Simulation summary

In5As3Sb2 (C2/m), (001) surface, 13.1 Å film by HSE06 => E_vac − EF 4.5 eV
K2O6TaZr (Fm-3m), neutral potassium vacancy defect (VK), 30-atom cell, μi = μi(pure element) by PBEsol => E_f 4.8 eV
Al2C2Hf3Nb (11-20) (P3m1), slab thickness = 6.4 Å by PBEsol => E_vac − EF 3.3 eV
Mg2OSc6 (Fm-3m) by PBEsol => mean density of states in a window of roughly ±0.2 eV centred on EF 1.074 states/eV per atom, Hill-averaged shear modulus GH 43.07 GPa, Young's modulus (Voigt–Reuss–Hill average) 106.1 GPa, C11 102.3 GPa, C12 47.49 GPa, C44 58.31 GPa
magnesium sesquicarbide (100) (C2/m), slab thickness = 14.0 Å by N12-SX => calculated min. direct gap 1.988 eV
NiAuSn6 (R-3), (10-10) surface, 3.7 Å film by PBEsol => E_vac − EF 4.4 eV
CaHgSn (10-10) (P63mc), slab thickness = 4.2 Å by HSE06 (remark: doubtful: it includes the strain energy of another functional's geometry) => E_surf 0.8 J m⁻²
calcium metatantalate (C2/m), neutral tantalum vacancy defect (VTa), supercell of 36 atoms by PBEsol => total magnetic moment per cell 1 Bohr magnetons, largest atomic spin magnetic moment 0.344 Bohr magnetons
tungsten dinitride (Fd-3m), tantalum-for-tungsten substitution (TaW), 1 out of 8 by WC => substitutional energy -0.2 eV
CaMgIn (P4/nmm), (100) surface, 13.3 Å film by HSE06 (remark: doubtful) => mean density of states in a window of roughly ±0.2 eV centred on EF 0.405 states/eV per atom
AuFeZn (101) (P4/nmm), slab thickness = 11.3 Å by PBEsol => E_vac − EF 4.4 eV
TiMoSiC3 (P3m1), neutral C-on-Si antisite (site 1 of 2), 48-atom cell by r2SCAN => mean outward relaxation of the nearest neighbours around the defect -0.197 angstrom, greatest distance moved by any host atom 0.343 angstrom